First-principles data

r²SCAN+rVV10 predicts that the band of the skeletal bend at Ti bonded to three N and three Ru (one mode per cell) at the reacting site after the step Ti(NMe2)4 → Ti(NMe2)3* + NMe2* on bare Ru(0001) (1.0 nm² cell) (remark: such values missed their lab check in r2SCAN+rVV10; the product may have lower forms) has a harmonic normal-mode frequency of 324 cm⁻¹ and a harmonic band position after H → D exchange of 298 cm⁻¹. HSE06 ΔSCF on r²SCAN+rVV10 geometries gives a surface Hf atom (bonded to 5 O and F, and to Cl of the adsorbate; 3.3 Å below the adsorbate-free surface's top heavy atom) beside intact adsorbed BCl3 on HfO$_2$ (amorphous, 6.7 surface F per nm²) (adsorbed at a surface density of 0.84 × 10¹⁴ per cm²) (remark: its lab check passed, but had no case like this; one small patch, and a learned potential made the glass; the surface is metastable, as it has a lower form; its calibration, in a metal, may not carry over; less sure for a transition metal in a compound) a Hf 4f7/2 binding energy (referenced to the vacuum level of the adsorbate-free surface, calibrated to one measured line) of 22.76 eV. r²SCAN on HSE06 geometries predicts that a Cl–N defect pair (Cl$_{O}$–N$_{O}$) in m-ZrO$_2$ (charge +3, spin 1/2, on the O site with 3 Zr at a mean 2.09 Å and the O site with 3 Zr at a mean 2.09 Å, about C1 symmetry, nucleus: Zr with 6 O at 2.07 to 2.34 Å and 1 N at 2.26 Å, 2.26 Å from the atom with the most spin) (remark: the isotropic part is numerically unsure by about 3 MHz; the isotropic part lacks core polarization; in a test radical the isotropic part was over 25% off the all-electron value) has an isotropic hyperfine parameter a for zirconium-91 of 7.58 MHz. r²SCAN gives an Ag-for-Si substitution (Ag$_{Si}$) in alpha-quartz SiO$_2$ (M$_{tot}$ = 1 μ_B at q = -2, M$_{tot}$ = 0 μ_B at q = -3, metastable state at q = -3) (remark: an unsure charge correction) a ΔQ (-2/-3) of 7.53 amu^½ Å and a ΔR$_{max}$ between charge states -2 and -3 of 0.69 Å. r²SCAN with half a core hole gives an O atom (neighbours In at 2.06 Å (which has 6 O), In at 2.09 Å (5 O), In at 2.12 Å (6 O), In at 2.36 Å (6 O)) in amorphous indium-gallium oxide (2:1 In:Ga) (undefected host, quenched structure no. 4, broadening width 1 eV, energies corrected to reproduce the experimental peak in ZnO) (remark: not checked against measurements; a learned potential made the glass) an O K-edge XANES peak height (absolute cross section, peak 1 of 4) of 1.06 Mb, an absolute height of the 2nd of 4 peaks in the oxygen K-edge absorption spectrum of 0.79 Mb, an oxygen K-edge X-ray absorption cross section at peak 3 of 4 of 0.99 Mb and a photoabsorption cross-section σ at O K-edge peak 4 of 4 of 0.46 Mb. r²SCAN+rVV10 predicts that the Pd(001)/BaTiO$_3$(001)/SrRuO$_3$(001) capacitor, listed top to bottom, with SrO-ended SrRuO$_3$ and tetragonal P4mm BaTiO$_3$, in short circuit (17 cation planes thick, ending in TiO2, cubic perovskite SrRuO3 and fcc Pd strained to fit the film, abrupt single-domain model, polarized away from the top interface, reached by spontaneous reversal from the opposite polarity, planes counted from the interface that the polarization points away from) (remark: not checked against measurements) has a DOS at the Fermi level in cation layer 7 of 2.6e-05 per eV per cation, a DOS at the Fermi level in cation layer 8 of 3.2e-07 per eV per cation, a DOS at the Fermi level in cation layer 9 of 4.3e-06 per eV per cation, a DOS at the Fermi level in cation layer 10 of 1.5e-07 per eV per cation, a DOS at the Fermi level in cation layer 11 of 2.5e-05 per eV per cation and a DOS at the Fermi level in cation layer 12 of 1.7e-06 per eV per cation. DD-r²SCAN gives Zn on B's site in BN (space group F-43m) (net spin 1 μB at charge 0 and 0 μB at charge -1) (remark: from an extrapolated curve; such barriers missed their lab check, and real ones can be far lower) a hole capture barrier E$_b$ (classical, CCD, initial charge state q = -1) of 0.52 eV. r²SCAN-D4//ωB97X-D3(BJ) gives the gas-phase proton-transfer reaction WO(CH$_3$O)Cl$_3$ + CH$_3$OH → WO(CH$_3$O)$_2$Cl$_2$ + HCl (remark: the same calculation in ωB97M-V missed its lab check on transition metals' reaction enthalpies) a molar reaction enthalpy Δ$_r$H at T = 298 K of -29.8 kJ mol⁻¹. HSE06 on r²SCAN geometries predicts that a Zn atom (bonded to 4 O; 3.62 Å from the defect) at an O vacancy holding one H (charge +1; as H on metal; the missing O was bonded to 3 In and 1 Zn; nearest metals In at 2.1 Å, In at 2.2 Å, Zn at 2.6 Å, In at 2.7 Å and Zn at 2.9 Å) in amorphous In-Ga-Zn-O (In:Ga:Zn = 3:1:1) (remark: such values missed their lab check; a learned potential made the glass) has a ⁶⁷Zn C_Q of 15.0 MHz. HSE predicts that H_i near the m-HfO$_2$(001)/a-SiO$_2$ interface (on the a-SiO$_2$ side, 0.2 Å from interface 2, bonds: 1 O at charge +2, 1 Hf and 1 Si at charge -1) (remark: one site in one model; includes a wider rearrangement of the stack; its rebonding leaves an atom further out short of a bond; the H stays a proton, with its electrons on the stack's own atoms; this method missed its lab check) has a U_eff (q = +1) of 5.04 eV and a U_eff (q = 0) of -1.03 eV. r²SCAN with semicore states gives a Ga atom (bonded to 4 O at 1.82 to 1.88 Å) (the lower in coupling of 2 such) in amorphous indium-gallium oxide (1:2 In:Ga) (no defects, quench #8) (remark: such values missed their lab check; a learned potential made the glass) a C_Q(⁷¹Ga) of 13.7 MHz. r²SCAN gives a Ge–P defect pair (Ge$_{Si}$–P$_{Si}$) in β-Si$_3$N$_4$ (net magnetization 0 μB (q = +1), 1 μB (q = 0)) (remark: one charge is never the lowest (negative U); this method missed its lab check) a (+/0) charge transition level above the VBM of 3.88 eV and a (+/0) charge transition level below the CBM of 1.11 eV.